At the PBEsol on HSE06 geometries level, a complex of substitutional Sn on the Ga site and substitutional Zn on the Ga site (Sn_{Ga}–Zn_{Ga}) in β-Ga2O3 (charge +1, spin 1/2, on the Ga site with 4 O at a mean 1.84 Å and the Ga site with 6 O at a mean 2.00 Å, about Cs symmetry, nucleus: Zn with 4 O at 1.87 to 2.02 Å, part of the defect, 2.02 Å from the atom with the most spin) (remark: the isotropic part lacks core polarization) shows an isotropic part of the zinc-67 hyperfine coupling of -19.4 MHz and a Zn-67 anisotropic HFCC A_dip (A∥ = A_iso + 2A_dip) of 4.74 MHz.

According to HSE, Ag on Zn's site next to Mg on Zn's site in wurtzite ZnO (P63mc) (charge +1, spin 1, about C1 symmetry, nucleus: Zn with 4 O at 1.95 to 2.01 Å, 3.41 Å from the atom with the most spin) (remark: the isotropic part lacks core polarization) has an isotropic part of the zinc-67 hyperfine coupling of -6.03 MHz and a Zn-67 anisotropic HFCC A_dip (A∥ = A_iso + 2A_dip) of -0.62 MHz.

At the r²SCAN on HSE06 geometries level, a complex of substitutional Ge on the Al site and substitutional Zn on the Al site (Ge_{Al}–Zn_{Al}) in AlN (charge -1, spin 1/2, about C1 symmetry, nucleus: Zn with 4 N at 2.01 to 2.06 Å, part of the defect, 3.24 Å from the atom with the most spin) (remark: this charge is never the stable one; the isotropic part lacks core polarization) shows an isotropic part of the zinc-67 hyperfine coupling of 0.55 MHz and a Zn-67 anisotropic HFCC A_dip (A∥ = A_iso + 2A_dip) of 0.06 MHz.

At the PBEsol on HSE06 geometries level, a complex of substitutional Sc on the Ga site and substitutional Zn on the Ga site (Sc_{Ga}–Zn_{Ga}) in GaN (charge 0, spin 1/2, about Cs symmetry, nucleus: Zn with 4 N at 1.97 to 2.22 Å, part of the defect, 2.22 Å from the atom with the most spin) (remark: the isotropic part lacks core polarization) shows an isotropic part of the zinc-67 hyperfine coupling of -14.9 MHz and a Zn-67 anisotropic HFCC A_dip (A∥ = A_iso + 2A_dip) of 5.23 MHz.

According to r²SCAN on HSE06 geometries, a complex of substitutional Y on the Al site and substitutional Zn on the Al site (Y_{Al}–Zn_{Al}) in α-Al2O3 (charge +2, spin 3/2, about C1 symmetry, nucleus: Zn with 4 O at 1.88 to 2.05 Å, part of the defect, 2.49 Å from the atom with the most spin) (remark: the ground state is unsure; the isotropic part lacks core polarization) has an isotropic part of the zinc-67 hyperfine coupling of -9.68 MHz and a Zn-67 anisotropic HFCC A_dip (A∥ = A_iso + 2A_dip) of -1.15 MHz.

According to PBEsol on HSE06 geometries, substitutional Rh on the Ga site (Rh_{Ga}) in InGaZnO4 (P2/m) (Ga and Zn ordered in rows, charge 0, spin 1, about Cs symmetry, nucleus: Zn with 4 O at 1.97 to 1.99 Å, 3.36 Å from the atom with the most spin, mean of 2 alike) (remark: the isotropic part lacks core polarization) has an isotropic part of the zinc-67 hyperfine coupling of 4.53 MHz and a Zn-67 anisotropic HFCC A_dip (A∥ = A_iso + 2A_dip) of 0.81 MHz.

At the HSE level, a complex of substitutional Al on the Sn site and substitutional Zn on the Sn site (Al_{Sn}–Zn_{Sn}) in tetragonal rutile SnO2 (charge -2, spin 1/2, about Cs symmetry, nucleus: Zn with 5 O at 2.04 to 2.10 Å, part of the defect, 2.35 Å from the atom with the most spin) (remark: the isotropic part lacks core polarization) shows an isotropic part of the zinc-67 hyperfine coupling of -4.17 MHz and a Zn-67 anisotropic HFCC A_dip (A∥ = A_iso + 2A_dip) of -0.16 MHz.